* monoclinic Al4AsSb3 (Cm), (010) slab, 6.4 Å thick: HSE03 (remark: doubtful: the step to a band edge, which was taken from another method's bands, may not hold here) electron affinity (EA) 4.95 eV